orthorhombic Ba₃H₈Ni₂Sr (space group Amm2, no. 38) was studied in vdW-DF3-opt2, where its effective mass of electrons equals 0.63 m0.
Within HSE06, a (100)-cut slab of Al₂GaV₅ (about 9 Å thick ({110} on the underlying tetragonal axes), with In for the outermost Al) is found to have an electronic DOS in a window of about ±0.2 eV centered on the Fermi energy of 0.469 states/eV per atom.
Within r2SCAN, Co substituting for Zn in MgRh4ZnGa2 (space group P4/mmm) (1 in 4) is found to have a lattice parameter along the a axis of 4.252 Å, a unit cell dimension c of 6.008 Å, an average distance from the dopant site to its 8 nearest neighbors of 2.574 Å and a volume change per atom of -0.121 %.
monoclinic Al₃As₃InSb (space group Cm, no. 8) was studied in PBEsol, where its volume equals 25.5 Å³/atom.